| Formula | System | Functional | Remark | Result |
|---|---|---|---|---|
| hydroxylated monoclinic ZrO2(-111) facet bearing 4.5 bridging OH groups per square nanometer | reaction C4H9O2* + H* → C4H10O2 at a full inhibitor layer of butanal (bound by butanal + H* → C4H9O*; 3.0 per nm²), surface cell area 1.33 nm² | rev-vdW-DF2//r2SCAN+rVV10 | r2SCAN+rVV10 missed its lab check on layers' densities and losses; the reference surface relaxed to a lower form | Ea 0.85 eV; E_rxn, adsorbed final state 0.62 eV; ΔE_rxn (separated products) 2.23 eV; product desorption energy 1.61 eV |
| low-cristobalite SiO2(101) with 4.9 single silanol groups per square nanometre | reaction O-Sn(NMe2)3* + NH3 → O-Sn(NH2)(NMe2)2* + HNMe2 (co-reactant's ligand exchange; following O-H* + Sn(NMe2)4 → O-Sn(NMe2)3* + HNMe2; the grafted Sn is bonded to one O of the surface), 1.63 nm² supercell | r2SCAN+rVV10 | this method missed its lab check on barriers | barrier height referenced to the adsorbed state 0.36 eV; ETS relative to separated reactants -0.39 eV; energy barrier of the reverse surface reaction, from adsorbed products 0.53 eV; overall energy barrier including desorption (largest rise from any state to a later one) 0.93 eV |
| a-Ta2O5 with an OH site density of 4.7 sites/nm² | reaction C4H12NSi* + H2O → C4H13NOSi + H* at a full inhibitor layer of bis(dimethylamino)dimethylsilane (bound by SiMe2(NMe2)2 + H* → SiC4H12N* + C2H7N; 3.1 per nm²), surface cell area 1.27 nm² | optB88-vdW//r2SCAN+rVV10 | r2SCAN+rVV10 missed its lab check on layers' densities and losses; a higher saddle may lie on the way; one patch of a glass that a learned potential made; the slab has a lower form | surface reaction barrier starting from the adsorbed state 1.62 eV; ETS relative to the separated reactants 0.97 eV |
| W (110), bare | reaction SiMe2(C2H4CF3)(NMe2) → SiC6H13NF3* + CH3* (SiMe2(C2H4CF3)(NMe2) = (dimethylamino)dimethyl(3,3,3-trifluoropropyl)silane), surface cell area 1.13 nm² | r2SCAN+rVV10 | this method missed its lab check on barriers | surface reaction barrier starting from the adsorbed state 0.79 eV; ETS relative to the separated reactants -0.74 eV |
| adsorbate-free Si0.5Ge0.5(001)-(2×1) with its in-plane lattice constrained to that of Si (−2.0%) | reaction SiH3CH3(g) → SiH2CH3* + H* (dissociative adsorption) at the two atoms of one dimer (bare Ge and bare Ge), 2.36 nm² supercell | RPBE//r2SCAN+rVV10 | r2SCAN+rVV10 missed its lab check on barriers; one random arrangement of the alloy | barrier height referenced to the adsorbed state 0.60 eV; ETS relative to separated reactants 0.77 eV; barrier for the reverse reaction 1.54 eV; max(Ej − Ei) over all states i and later states j of the reaction path 0.77 eV |
| a-Al2O3 with an OH site density of 7.2 sites/nm² | reaction Hf(OtBu)4 → Hf(OtBu)3* + OtBu* (Hf(OtBu)4 = tetrakis(tert-butoxo)hafnium), surface cell area 2.22 nm² | ωB97M-V//r2SCAN+rVV10 | r2SCAN+rVV10 missed its lab check on barriers; includes a surface proton's move; one patch of a glass that a learned potential made; the saddle may be that of another motion; the slab has a lower form | surface reaction barrier starting from the adsorbed state 0.99 eV |
| otherwise H-passivated Si(110) surface | reaction Cl* + H* → HCl(g) (recombinative desorption) at two top atoms that surface each other across a trough (Si-Cl and Si-H), 1.25 nm² supercell | HSE06-D3(BJ)//r2SCAN+rVV10 | r2SCAN+rVV10 missed its lab check on barriers | Ea 2.96 eV; energy barrier of the reverse surface reaction, from adsorbed products 0.10 eV; overall energy barrier including desorption (largest rise from any state to a later one) 3.13 eV |
| amorphous InGaZnO4 surface bearing 6.9 OH groups per nm² | reaction O-SiH2I* + H2O → O-SiH2(OH)* + HI (co-reactant's ligand exchange; following O-H* + SiH2I2 → O-SiH2I* + HI; the grafted Si is bonded to one O of the surface), 1.16 nm² supercell | HSE06-D3(BJ)//r2SCAN+rVV10 | r2SCAN+rVV10 missed its lab check on barriers; a higher saddle may lie on the way; a lower path may exist; one patch of a glass that a learned potential made | activation barrier from an intermediate 0.99 eV; ETS relative to separated reactants -0.01 eV; ΔE‡_rev (referenced to an intermediate) 1.38 eV; overall energy barrier including desorption (largest rise from any state to a later one) 1.55 eV |
| a-Si3N4 surface bearing 4.3 NH2 groups and 4.3 NH groups per nm² | reaction NH2* + benzaldehyde → N=C7H6* + H2O, surface cell area 1.16 nm² | rev-vdW-DF2//r2SCAN+rVV10 | r2SCAN+rVV10 missed its lab check on barriers; its edge-sharing tetrahedra may be unusually reactive; one patch of a glass that a learned potential made; the saddle may be that of another motion; the slab has a lower form | surface reaction barrier starting from the adsorbed state 1.54 eV; ETS relative to the separated reactants 0.82 eV |
| hydroxylated wurtzite ZnO(0001), with 5.6 bridging OH per nm² | reaction O-GaMe2* + H2O → O-GaMe(OH)* + CH4 (co-reactant's ligand exchange; following O-H* + GaMe3 → O-GaMe2* + CH4; the grafted Ga is bonded to one O and one OH of the surface), 1.08 nm² cell | RPBE//r2SCAN+rVV10 | r2SCAN+rVV10 missed its lab check on barriers; the barrier may be largely the molecule's release from another site; the polar slab has an unscreened field | barrier height referenced to the adsorbed state 1.19 eV; ETS relative to separated reactants 0.52 eV; energy barrier of the reverse surface reaction, from adsorbed products 1.49 eV; overall energy barrier including desorption (largest rise from any state to a later one) 1.19 eV |
| clean tetragonal SrTiO3(001) with TiO2 as the outermost layer | etch step *Ti + *OH + HCl(g) → *Ti-Cl + H2O(g) (HCl turning OH into H2O, with its Cl going to Ti; once the site has reacted with 1 HCl), 1.21 nm² supercell | HSE06-D3(BJ)//r2SCAN+rVV10 | not checked against measurements; a barrierless path may exist; the barrier may be largely the molecule's release from another site | E(TS) − E(adsorbed state) 0.41 eV; transition state energy with respect to the separated reactants -0.53 eV; transition-state energy relative to the adsorbed products 0.56 eV |
| Ge(100)-(2×1) passivated with one Cl per dimer atom (two per dimer) | etch step (*Ge)GeCl3 + H(g) → *Ge• + GeHCl3(g) (H• breaking the last Ge-Ge back bond; once the site has reacted with 2 Cl2), 1.28 nm² supercell | r2SCAN+rVV10 | this method missed its lab check on barriers; includes the strain of a crowded layer; semilocal DFT tends to lower or remove radicals' barriers | E(TS) − E(adsorbed state) 0.23 eV; transition state energy with respect to the separated reactants 0.17 eV; transition-state energy relative to the adsorbed products 3.28 eV; overall barrier including desorption (largest rise from any state to a later one) 0.32 eV |
| bare monoclinic HfO2(001) | etch step (*F)3(*O)2(*OH)HfF → the surface without it + HfF4(g) (HfF4 leaving; once the site has reacted with 4 HF), 1.06 nm² cell | HSE06-D3(BJ)//r2SCAN+rVV10 | not checked against measurements; it's only for a move to another site; the saddle may be that of another motion; the surface is metastable, as it has a lower form | Ea 1.70 eV; transition-state energy relative to the adsorbed products 0.83 eV; overall barrier including desorption (largest rise from any state to a later one) 3.60 eV |
| clean Si(001)-2×1, with one Sn atom in the nearest like top site that isn't bonded to the site | reaction Si2H6(g) → Si2H5* + H* (dissociative adsorption) at the two atoms of one dimer (bare Si and bare Si), 2.36 nm² cell | RPBE//r2SCAN+rVV10 | r2SCAN+rVV10 missed its lab check on barriers | barrier height referenced to the adsorbed state 0.23 eV; ETS relative to separated reactants 0.36 eV; barrier for the reverse reaction 1.90 eV; max(Ej − Ei) over all states i and later states j of the reaction path 0.36 eV |
| Mo(110) with 8.0×10¹⁴ F/cm² on its terrace | etch step *MoOF2 + *F → MoOF3(g) (the Mo is an adatom, and takes F from the terrace), 1.12 nm² supercell | r2SCAN+rVV10 | not checked against measurements; a structure isn't fully relaxed | activation energy referenced to the starting configuration of the path 0.54 eV; transition-state energy relative to the adsorbed products 0.18 eV |
| Ru (0001), bare | reaction Ru(chd)(CO)3 → Ru(chd)(CO)2* + CO* (Ru(chd)(CO)3 = tricarbonyl(1,3-cyclohexadiene)ruthenium), surface cell area 1.01 nm² | optB88-vdW//r2SCAN+rVV10 | r2SCAN+rVV10 missed its lab check on barriers | surface reaction barrier starting from the adsorbed state 0.06 eV; ETS relative to the separated reactants -3.23 eV |